DFT results

- intermetallic ThMnAl (Imma, #74): r²SCAN+rVV10, from the Fermi surface mean plasma frequency 3.68 eV